* HgCd₂SeS₂ (Cmc2₁, orthorhombic), (0 1 0) face: r2SCAN+rVV10 surface energy 0.42 J/m2
* CdZnSeS (R3m, rhombohedral): TASK computed excess of the least direct gap over the band gap in TASK 0.00 eV